First-principles data

formula  space group  case  functional  remark  result
single Ru adatom on one pseudomorphic layer of Cu grown on Co(0001)  -  -  r²SCAN+rVV10  this method missed its lab check on metal adatoms; the added element's arrangement is assumed  adsorption energy referenced to the isolated gas-phase atom (negative if bound) -3.655 eV
missing O atom with F added, near the boundary of amorphous Al2O3 on amorphous InGaZn4O7  -  at a depth of 0.2 Å in amorphous InGaZn4O7 from interface 2  hybrid DFT (HSE06)  one site in one model; shallow levels aren't counted; includes a wider rearrangement of the stack  Fermi-level-independent charge state in the band gap of amorphous InGaZn4O7 1 e
hydroxylated α-Al2O3(0001) surface with 15.3 bridging OH groups per nm²  -  C atom (in C4H12NSi; bonded to 3 H and N; one of 2 alike) of the adsorbed product of the step O-H* + SiMe2(NMe2)2 → O-SiMe2(NMe2)* + HNMe2, areal coverage of 0.73 per square nanometer  r²SCAN on r²SCAN+rVV10 geometries  the product may have lower forms  ground-state QTAIM charge of C 0.35 e; Bader atomic charge q(C) in the core-hole final state, hole charge counted -0.76 e; Bader electron gain ΔN of the adsorbate in response to core ionization (overestimates the transferred charge) 0.09; initial-state ΔBE(C 1s) range across like atoms (max − min) 0.09 eV
GaN (gallium mononitride)  -  nickel interstitial defect, charge state +2, S = 1, approximately C_3v symmetry  DD-PBE0 on HSE06 geometries  -  spin population summed over all Ga atoms 0.06 electrons; spin population summed over all N atoms 0.48 electrons; spin population summed over all Ni atoms 1.46 electrons
clean RuAl(110) surface  -  Br atom (bonded to 2 Ru of the surface) of reacted TiBr4 (split into Br3Ti (on Al and Ru) and Br (on Ru)), areal coverage of 1.00 per square nanometer  r²SCAN+rVV10  other products may be lower  shortest Br(adsorbate)–Ru(surface) bond length 2.57 angstrom; maximum bond length r_max(Br–Ru_surf) 2.58 angstrom; height above the topmost non-hydrogen atom of the adsorbate-free surface 2.2 angstrom
monoclinic MoAl4  Cm  -  RPBE//rev-vdW-DF2  -  enthalpy of formation at 298 K (harmonic approximation) -0.240 eV atom⁻¹
amorphous InGaZnO4 with 6.9 OH/nm²  -  reaction O-H* + Ru(EtCp)2 → O-Ru(EtCp)* + EtCpH (Ru(EtCp)2 = bis(ethylcyclopentadienyl)ruthenium) at a full inhibitor layer of (dimethylamino)trimethylsilane (bound by SiMe3(NMe2) + H* → SiC3H9* + C2H7N; 3.4 per nm²), less one molecule per cell,, 1.16 nm² surface unit cell, gas-phase pressure of 10 Pa  transition-state theory on rev-vdW-DF2//r²SCAN+rVV10  not checked against measurements; one patch of a glass that a learned potential made; the slab has a lower form; with estimated vibrations  Arrhenius activation energy at 250 °C, relative to the adsorbed state 4.16 eV; log10(k/s⁻¹) from the adsorbed state at 250 °C -27.4; log10 of the reverse rate constant in s⁻¹ at 250 °C 1.5; log10 of the reaction probability per surface collision at 250 °C -40.1
t-zirconium(IV) oxide  -  zirconium-site rhenium  hybrid DFT (HSE06)  -  minimum Re–O interatomic distance in charge state +3 1.76 angstrom; off-centre displacement of the Re atom at charge +3 0.31 angstrom; minimum Re–O interatomic distance in charge state +2 1.80 angstrom; off-centre displacement of the Re atom at charge +2 0.24 angstrom; minimum Re–O interatomic distance in charge state +1 1.91 angstrom; off-centre displacement of the Re atom at charge +1 0.02 angstrom
amorphous In-Zn-O with In:Zn = 1:3  -  O atom (bonded to 1 In and 3 Zn; 2.56 Å from the defect) at an O vacancy holding two H (charge 0; as two H on metals; the missing O was bonded to 2 In and 2 Zn; nearest metals Zn at 1.9 Å, Zn at 2.3 Å, In at 2.4 Å, In at 2.6 Å and Zn at 2.7 Å)  DFT (r2SCAN)  not checked against measurements; a learned potential made the glass; includes a lasting rearrangement of the glass; with the core hole its sign may differ  initial-state O 1s core-level binding energy shift relative to the O average in the defect-free film -0.12 eV; initial-state O 1s core-level binding energy shift relative to the same atom in the defect-free structure 0.02 eV
gas-phase ion-pair formation e⁻ + HfCpF3 → HfCpF2⁺ + F⁻ + e⁻  -  -  B2GP-PLYP-D3(BJ)//ωB97X-D3(BJ)  not checked against measurements  thermochemical threshold at 0 K 10.11 eV
(0001) face of beta-Si3N4 carrying 6.0 NH2 sites and 6.0 NH sites per nm²  -  band of the N-H stretch of weakly hydrogen-bonded NH bonded to two Si (2 modes per cell) at the reacting site before the step N-H* + MoF6 → N-MoF5* + HF, 1.5 nm² per periodic cell  rev-vdW-DF2  such values missed their lab check in r2SCAN+rVV10  intensity-weighted mean harmonic frequency 3260 cm⁻¹
bis(bis(trimethylsilyl)amido)germanium adsorbed on α-cristobalite SiO2(101) with 4.9 single silanols per nm²  -  associative (non-dissociative) adsorption at 0.61 nm⁻²  HSE06-D3//r²SCAN+rVV10  the same calculation in r2SCAN+rVV10 missed its lab check  Ead (negative values indicate attraction to the surface) -1.10 eV
amorphous Si4O5N2  -  reaction Si-O + HF → Si-F + H-O of one molecule with one Si-O bond, at one 1.64 Å bond picked for a low transition state, with the attacked Si bonded to 3 O and 1 N, and the leaving O to 2 Si at an angle of 94° to the bond  r²SCAN on r²SCAN+rVV10 geometries  the same calculation in r2SCAN+rVV10 missed its lab check on reaction energies; a learned potential made the glass  energy change on reaction, starting from the free gas and the gas-free glass (negative when favoured) -1.08 eV
4H-SiC  P63mc  Ni on Si's site, 4H polytype, charge +1, spin 1/2, on the hexagonal site of Si, about Cs symmetry, nucleus: C with 3 Si at 1.87 to 1.88 Å and 1 Ni at 1.94 Å, 1.94 Å from the atom with the most spin  hybrid DFT (HSE06)  -  carbon-13 contact hyperfine coupling 72.0 MHz; anisotropic ¹³C HFC A_aniso (A∥ = A_iso + 2A_aniso) 25.8 MHz; site spin magnetisation (Voronoi-cell integration) 0.257 electrons; Ns↑ − Ns↓ in the atom's PAW sphere 0.014 electrons; spin-up minus spin-down p occupation in the atom's PAW sphere 0.130 electrons
regular Si-Si bond with added 2 F near the interface of SiO2 on Si(001)  -  at a depth of 0.2 Å in amorphous SiO2 from interface 2  DFT (r2SCAN)  one site in one model; not checked against measurements  passivation reaction energy ΔEr (products minus reactants, F2 molecules as the atom reservoir, EF at mid-gap of Si) -7.69 eV; passivation reaction energy (negative if exothermic) from 2 HF, releasing H2 (Fermi level at mid-gap of Si) -2.06 eV
the reaction Rh(MeCp)(chd)* + O* → Rh(chd)* + cyclo[C(CH3)(O)CHCHCHCH]* on Rh(111)  -  chd: 1,3-cyclohexadiene  harmonic transition-state theory on r²SCAN+rVV10//rev-vdW-DF2  the same calculation in rev-vdW-DF2 missed its lab check on barriers; the path may rise further; only an estimate, as no saddle converged; the slab's lower magnetic state isn't used  log10 k_fwd (s⁻¹ per site, unit coverages) at 200 °C 9.3; log10 k_fwd (s⁻¹ per site, unit coverages) at 300 °C 9.7; log10 k_fwd (s⁻¹ per site, unit coverages) at 400 °C 10.1; log10 of the backward rate constant in site⁻¹ s⁻¹ at 300 °C and unit coverages 0.3
amorphous In-Ga-Zn-O (In:Ga:Zn = 4:1:1)  -  hydroxyl's O at interstitial H (charge -1; with two electrons trapped on metals)  LAK ΔSCF on r²SCAN geometries  a learned potential made the glass; without the cell's charged background, about 0.2 eV higher per unit of positive charge; some sites may ionize in a larger cell; some sites aren't minima in HSE06; some sites include a lasting rearrangement of the glass; most sites are probably less stable than at charge +1  average O 1s binding energy of the 3 sites bonded to 1 In and 1 Ga minus the average for O in the defect-free film 1.60 eV
SiGe (F-43m) with Ga on 6.25% of the Ge sites (1.5×10²¹ cm⁻³)  -  ordered alloy, periodic array of neutral dopants, at the undoped r2SCAN lattice, no spin-orbit coupling  DFT (r2SCAN)  the same calculation in HSE06 missed its lab check  calculated Δ(EC − EV) on doping for the host-like band edges -0.072 eV
free pair of neutral sulfur and arsenic atoms  -  lowest potential curve found, separated-atom asymptote set to zero  scalar-relativistic r²SCAN  not checked against measurements  interatomic potential at 0.2 Å 9924.1 eV; interatomic potential at 0.25 Å 6141.3 eV; interatomic potential at 0.3 Å 3969.0 eV; interatomic potential at 0.35 Å 2692.3 eV; interatomic potential at 0.4 Å 1909.9 eV; interatomic potential at 0.45 Å 1406.1 eV
reaction Al(CH3CH(CH2)CH3)3* → Al(CH3CH(CH2)CH3)2* + CH3CH(CH2)CH3* on Al-terminated Al3Ta(110)  -  -  rev-vdW-DF2  -  d(Al–C) at the transition state for the bond being cleaved 2.57 angstrom; modulus of the imaginary harmonic frequency of the transition structure on a rigid slab 65 cm⁻¹; total net Bader charge of the adsorbed species in the TS geometry -0.66 e; ZPE correction to Ea,fwd 0.00 eV
SiGe (F-43m) with In on 3.12% of the Si sites (7.3×10²⁰ cm⁻³)  -  ordered alloy, periodic array of neutral dopants, at the undoped r2SCAN lattice, no spin-orbit coupling  HSE06 on r²SCAN geometries  not checked against measurements  E_VBM − EF 0.270 eV; depth of EF below the CB edge 1.220 eV
gaseous Ti(NEt2)⁺  -  triplet, rearranged, cation of: (diethylamido)titanium  r²SCAN-D4//ωB97X-D3(BJ)  the singlet is spin-contaminated, so the true gap is probably about twice this  singlet–triplet splitting ΔEST (singlet minus triplet, no ZPE) 0.44 eV
H3O⁺-promoted acid hydrolysis of the Si–N bond at the Si(OH)2-NH unit of the silicon nitride model ring Si(OH)2NH(SiH2NH)2 in water  -  second alternative to the lowest reaction path found, via an associative mechanism, 3 extra explicit waters, c(etchant) = 1 mol/L  LC-ωPBE-D3(BJ)/SMD//B3LYP-D4  this method missed its lab check; ωB97M-V's Si-N barriers are far below those from measured etch rates  largest free energy barrier at 25 °C measured from the reactants or any preceding minimum 49.5 kJ mol⁻¹
elementary step CCN* → CN* + C* on RhAl(110) with mixed Al/Rh termination  -  -  harmonic transition-state theory on r²SCAN+rVV10//rev-vdW-DF2  the same calculation in rev-vdW-DF2 missed its lab check on barriers; the surface itself rearranges; a lower path, on which other bonds change too, may exist  log10(kf/s⁻¹) at 200 °C -6.7; log10(kf/s⁻¹) at 300 °C -3.3; log10(kf/s⁻¹) at 400 °C -0.9; log10 of the backward rate constant in site⁻¹ s⁻¹ at 300 °C and unit coverages -1.7
half-Heusler MgNiSb  -  -  DFT (r2SCAN)  not checked against measurements  square of the Drude plasma energy, (ħω_p)² 34.7 eV²
free pair of neutral hydrogen and barium atoms  -  lowest potential curve found, separated-atom asymptote set to zero  scalar-relativistic ωB97M-V  not checked against measurements  interatomic potential at 0.05 Å 10382.4 eV; interatomic potential at 0.07 Å 6479.0 eV; interatomic potential at 0.1 Å 3761.4 eV; interatomic potential at 0.125 Å 2612.6 eV; interatomic potential at 0.15 Å 1920.1 eV; interatomic potential at 0.2 Å 1154.0 eV
w-AlN:Lu with Lu at 41.7% of cation sites  -  unstressed, disorder represented by a single Al28Lu20N48 quasirandom cell  DFT (LDA)  -  static dielectric constant in the c-plane, strain-clamped 9.93; εzz (static, z ∥ c) at constant strain 13.07
clean Ge(001)-2×1  -  reaction SiH4(g) → SiH3* + H* (dissociative adsorption) at the two atoms of one dimer (bare Ge and bare Ge), 2.56 nm² cell  transition-state theory on HSE06-D3(BJ)//r²SCAN+rVV10  r2SCAN+rVV10 missed its lab check on barriers  log10 of the reaction rate per free site in s⁻¹ from the gas at 1 Torr and 300 °C 1.1; log10 of the reaction rate per free site in s⁻¹ from the gas at 1 Torr and 400 °C 1.4; log10 of the reaction rate per free site in s⁻¹ from the gas at 1 Torr and 500 °C 1.7; log10 of the rate coefficient in s⁻¹ for crossing the barrier out of the adsorbed state at 300 °C 6.6; log10 of the rate coefficient in s⁻¹ for crossing the barrier out of the adsorbed state at 400 °C 7.4; log10 of the rate coefficient in s⁻¹ for crossing the barrier out of the adsorbed state at 500 °C 8.0
clean Cu(111)  -  reaction AlMe3 → C3H8Al* + H* (by C-H scission; AlMe3 = trimethylaluminium), in-plane cell area 0.88 nm²  rev-vdW-DF2//r²SCAN+rVV10  r2SCAN+rVV10 missed its lab check on barriers  transition-state energy relative to the adsorbed state 1.07 eV; energy of the transition state with respect to the separated reactants 0.33 eV
NbRh  P4/mmm  r2SCAN structure  r²SCAN+SOC + Boltzmann transport with a constant mean free path  the same calculation in r2SCAN missed its lab check; the lattice has imaginary phonons at 295 K in one or more functionals  295 K ordinary Hall coeff. (low field, B along a, − for electrons, + for holes) 0.846 ×10⁻¹⁰ m³/C; normal Hall coefficient at 295 K in a weak magnetic field parallel to c (negative for n-type conduction) 0.489 ×10⁻¹⁰ m³/C; directional mean of the ordinary Hall coefficient for ωcτ ≪ 1 at 295 K (RH < 0 for electrons) 0.727 ×10⁻¹⁰ m³/C
W(110) with 0.9 Br/nm² on the terrace  -  etch step *WBr3 + *Br → WBr4(g) (the W is an adatom, and takes Br from the terrace), 1.13 nm² slab cell  rev-vdW-DF2//r²SCAN+rVV10  not checked against measurements; the initial surface has a lower form  reaction energy to the adsorbed product in its lowest form found 0.25 eV
2×1-reconstructed Si(100) with NH2 and H sharing each dimer and no alternation of the NH2 side along the row  -  reaction N-H* + HfCl4 → N-HfCl3* + HCl (first ligand exchange), in-plane supercell area 1.18 nm²  RPBE//r²SCAN+rVV10  not checked against measurements  ΔE_ads before reaction (negative if bound) -0.27 eV; reaction energy from separated reactants to separated products 0.99 eV; E_rxn at the most stable site found (separated products vs. separated reactants) 0.97 eV; energy change from separated reactants to products still adsorbed on the surface 0.55 eV; desorption energy of the volatile product 0.44 eV